First-principles data

Calculations on HfO<sub>2</sub> in the orthorhombic Pbcn structure (in-plane cell vectors of the polar phase's (001) plane scaled by +1% biaxial strain, own orientation of lowest energy) with r²SCAN+rVV10 yield an average Bader charge of Hf of 2.75 e and an average Bader charge of O of -1.37 e.